First-principles data

At the r2SCAN level, monoclinic SrCa₂YSe₄ (space group P2/m) shows a N(E) within ~0.4 eV of EF of 0.271 states/eV per atom. At the MS-B86bl level, a S_{N} center in monoclinic InAl₂NAs₂ (space group Cm) (site fraction 1/6) shows a N(E) within ~0.4 eV of EF of 0.095 states/eV per atom. At the LAK level, a Fe_{Ru} center in hexagonal BaRuO₃ (space group P6₃mc) (x_Fe = 25%) (remark: doubtful: the cells may be in different spin or electronic states, so their differences needn't come from the stated change) shows a N(E) within ~0.4 eV of EF of 0.277 states/eV per atom. According to r2SCAN+rVV10, a neutral V_{Ir} center (next to 3 Co, 8 Ir and 1 Ni) in monoclinic Ir₆CoNi (space group C2/m) (supercell of 32 atoms) has a N(E) within ~0.4 eV of EF of 0.986 states/eV per atom, a near-EF spin polarization of -14.17 %, a net magnetic moment of the simulation cell (spin only) of 15.07 Bohr magnetons and a largest single-site spin moment (m_max) of 2.101 Bohr magnetons. According to HSE03, a neutral Fe vacancy (next to 3 Fe and 9 Ni) in Fe4PdNi7 (space group P-1) (24-atom cell) has a N(E) within ~0.4 eV of EF of 0.358 states/eV per atom, a near-EF spin polarization of -39.03 %, a net magnetic moment of the simulation cell (spin only) of 34.43 Bohr magnetons and a largest single-site spin moment (m_max) of 3.403 Bohr magnetons. At the PBEsol level, a neutral Oᵢ center in monoclinic MgAgF₄ (space group P2₁/c) (supercell of 24 atoms) shows a N(E) within ~0.4 eV of EF of 0.306 states/eV per atom. According to r2SCAN, a Cd_{In} center (8-fold site) in tetragonal La₃YIn₄ (space group P4/mmm) (site fraction 1/16) has a N(E) within ~0.4 eV of EF of 0.633 states/eV per atom. At the r2SCAN+rVV10 level, monoclinic ZrTi₂SnSe₈ (space group C2/m) shows a N(E) within ~0.4 eV of EF of 0.209 states/eV per atom. According to WC, a Sn_{Si} center in orthorhombic Ti₅GeSi₂ (space group Fmmm) (site fraction 1/8) has a N(E) within ~0.4 eV of EF of 1.026 states/eV per atom. At the r2SCAN+rVV10 level, a neutral Cu_{Ni} center in orthorhombic NiCu₅ (space group Amm2) (supercell of 36 atoms) shows a N(E) within ~0.4 eV of EF of 0.444 states/eV per atom. According to r2SCAN, trigonal Ta₂CN (space group P3̄m1) has a N(E) within ~0.4 eV of EF of 0.419 states/eV per atom. At the rev-vdW-DF2 level, Lu substituting for Sc (next to 4 As and 2 Se) in Sc5As2Se2 (space group Cmce) (1 in 20) shows a N(E) within ~0.4 eV of EF of 0.783 states/eV per atom.